First-principles data

## hexagonal La$_{2}$O$_{3}$, defect pair of Al incorporated on the La sublattice and Y incorporated on the La sublattice, charge +1, spin 1/2, about C1 symmetry, nucleus: O with 1 Y at 2.30 Å, 3 La at 2.41 to 2.50 Å and 1 O at 2.47 Å, 2.47 Å from the atom with the most spin
HSE06 hybrid DFT results
remark: a lower, rearranged state exists
site-projected net spin of p character (PAW sphere): 0.180 electrons

## wurtzite AlN [P63mc], Si on Al's site next to Y on Al's site, charge 0, spin 1/2, about C1 symmetry, nucleus: N with 1 Si at 1.82 Å and 3 Al at 1.90 to 1.93 Å, 1.82 Å from the atom with the most spin
HSE06 hybrid DFT results
site-projected net spin of p character (PAW sphere): 0.020 electrons

## alpha-Al$_{2}$O$_{3}$ [R$\bar{3}$c, rhombohedral], Hg incorporated on the Al sublattice, charge +2, spin 1/2, about C1 symmetry, nucleus: O with 3 Al at 1.87 to 2.04 Å and 1 Hg at 2.18 Å, with the most spin
HSE06 hybrid DFT results
site-projected net spin of p character (PAW sphere): 0.286 electrons

## alpha-quartz O$_{2}$Si [P3$_{2}$21, trigonal], defect pair of Hf incorporated on the Si sublattice and Sn incorporated on the Si sublattice, charge -1, spin 1/2, about C1 symmetry, nucleus: O with 1 Si at 1.59 Å and 1 Sn at 1.99 Å, 1.99 Å from the atom with the most spin
HSE06 hybrid DFT results
remark: a lower, rearranged state exists
site-projected net spin of p character (PAW sphere): 0.044 electrons

## bixbyite In$_{2}$O$_{3}$, defect pair of Sn incorporated on the In sublattice and Zn incorporated on the In sublattice, charge +1, spin 1/2, on the In site with 6 O at a mean 2.19 Å and the In site with 6 O at a mean 2.19 Å, about C1 symmetry, nucleus: O with 4 In at 2.15 to 2.29 Å, 2.66 Å from the atom with the most spin
HSE06 hybrid DFT results
remark: a lower, rearranged state exists
site-projected net spin of p character (PAW sphere): 0.080 electrons

## HfO$_{4}$Zr [Pc, monoclinic], Rh incorporated on the Hf sublattice, polar orthorhombic phase, Hf and Zr in alternate (001) planes, charge 0, spin 1/2, about C1 symmetry, nucleus: O with 1 Rh at 1.98 Å, 1 Zr at 2.21 Å and 1 Hf at 2.22 Å, 1.98 Å from the atom with the most spin
HSE06 hybrid DFT results
site-projected net spin of p character (PAW sphere): 0.077 electrons

## m-HfO$_{2}$, defect pair of C incorporated on the O sublattice and W incorporated on the Hf sublattice, charge +1, spin 1/2, on the O site with 4 Hf at a mean 2.20 Å, about C1 symmetry, nucleus: O with 3 Hf at 2.15 to 2.29 Å and 1 W at 2.25 Å, 2.56 Å from the atom with the most spin
HSE06 hybrid DFT results
remark: this charge is never the stable one
site-projected net spin of p character (PAW sphere): 0.025 electrons

## monoclinic O$_{2}$Zr [P2$_{1}$/c, monoclinic], defect pair of Ga incorporated on the Zr sublattice and Nb incorporated on the Zr sublattice, charge -1, spin 1/2, about C1 symmetry, nucleus: O with 1 Nb at 1.99 Å, 1 Zr at 2.03 Å and 1 Ga at 2.09 Å, 1.99 Å from the atom with the most spin
HSE06 hybrid DFT results
site-projected net spin of p character (PAW sphere): -0.002 electrons

## beta-Ga2O3 [C2/m], S on O's site next to a vacancy of Ga, charge 0, spin 1/2, on the Ga site with 4 O at a mean 1.84 Å and the O site with 3 Ga at a mean 1.87 Å, about C1 symmetry, nucleus: O with 3 Ga at 1.83 to 1.99 Å, 3.14 Å from the atom with the most spin
HSE06 hybrid DFT results
remark: a lower, rearranged state exists
site-projected net spin of p character (PAW sphere): 0.018 electrons

## zinc-blende BN, defect pair of Si incorporated on the B sublattice and a H interstitial defect, charge +1, spin 1/2, about C3v symmetry, nucleus: N with 3 B at 1.57 Å and 1 Si at 1.70 Å, 3.32 Å from the atom with the most spin
HSE06 hybrid DFT results
remark: this charge is never the stable one
site-projected net spin of p character (PAW sphere): 0.003 electrons

## hafnon (HfO$_{4}$Si), defect pair of F incorporated on the O sublattice and P incorporated on the Si sublattice, charge -1, spin 1/2, about C1 symmetry, nucleus: O with 1 P at 1.70 Å and 2 Hf at 2.11 to 2.16 Å, 1.7 Å from the atom with the most spin
HSE06 hybrid DFT results
remark: this charge is never the stable one
site-projected net spin of p character (PAW sphere): 0.082 electrons

## MgO [Fm-3m], Ga on Mg's site next to Sc on Mg's site, charge +1, spin 1/2, about C2v symmetry, nucleus: O with 1 Ga at 2.02 Å and 5 Mg at 2.11 to 2.15 Å, 2.02 Å from the atom with the most spin, mean of 2 alike
HSE06 hybrid DFT results
remark: this charge is never the stable one
site-projected net spin of p character (PAW sphere): 0.039 electrons

## alpha-quartz GeO2 [P3121], Y on Ge's site next to interstitial H, charge +1, spin 1/2, about C1 symmetry, nucleus: O with 1 Ge at 1.79 Å and 1 Y at 3.03 Å, with the most spin
HSE06 hybrid DFT results
remark: a lower, rearranged state exists
site-projected net spin of p character (PAW sphere): 0.744 electrons

## wurtzite GaN [P6$_{3}$mc, hexagonal], Nb incorporated on the Ga sublattice, charge 0, spin 1, about C3v symmetry, nucleus: N with 3 Ga at 1.93 to 1.94 Å and 1 Nb at 2.07 Å, 2.07 Å from the atom with the most spin, mean of 3 alike
HSE06 hybrid DFT results
site-projected net spin of p character (PAW sphere): -0.001 electrons

## GaInO$_{4}$Zn [P2/m, monoclinic], defect pair of N incorporated on the O sublattice and N incorporated on the O sublattice, Ga and Zn ordered in rows, charge -1, spin 1/2, on the O site with 2 Ga and 2 Zn at a mean 2.03 Å and the O site with 2 Ga and 2 Zn at a mean 2.03 Å, about C1 symmetry, nucleus: N with 2 Ga at 1.91 to 1.94 Å and 1 Zn at 1.98 Å, part of the defect and with the most spin
HSE06 hybrid DFT results
site-projected net spin of p character (PAW sphere): 0.546 electrons